Sn₀.₆₁₉W₀.₃₈₁S₂ (P3̄m1, No. 164), disordered solid solution by r2SCAN+rVV10 → mean nearest-neighbor Sn–S bond distance 2.58 Å, mean nearest-neighbor W–S bond distance 2.45 Å
Sn₀.₇₃₈Ti₀.₂₆₂O₂ (P4₂/mnm, No. 136), disordered solid solution by r2SCAN → mean nearest-neighbor Sn–O bond distance 2.06 Å, mean nearest-neighbor Ti–O bond distance 1.98 Å
BaMo₀.₅W₀.₅O₄ (I4₁/a, No. 88), disordered solid solution by r2SCAN → mean nearest-neighbor Mo–O bond distance 1.77 Å, mean nearest-neighbor W–O bond distance 1.78 Å
(Lu₀.₃₅In₀.₆₅)₂Si₂O₇ (C2/m, No. 12), disordered solid solution by r2SCAN → mean nearest-neighbor Lu–O bond distance 2.22 Å, mean nearest-neighbor In–O bond distance 2.18 Å
GaP0.893As0.107 (P63mc), random alloy by r2SCAN → mean nearest-neighbor Ga–P bond distance 2.36 Å, mean nearest-neighbor Ga–As bond distance 2.43 Å
Cd0.375Zn0.625GeAs2 (I-42d), random alloy by r2SCAN+rVV10 → mean nearest-neighbor Cd–As bond distance 2.60 Å, mean nearest-neighbor Zn–As bond distance 2.46 Å
Ba2LaNb0.75Bi0.25O6 (C2/m), random alloy by r2SCAN → mean nearest-neighbor Nb–O bond distance 2.01 Å, mean nearest-neighbor Bi–O bond distance 2.10 Å
Lu₀.₂₅Sc₀.₇₅VO₄ (I4₁/amd, No. 141), disordered solid solution by r2SCAN → mean nearest-neighbor Lu–O bond distance 2.31 Å, mean nearest-neighbor Sc–O bond distance 2.25 Å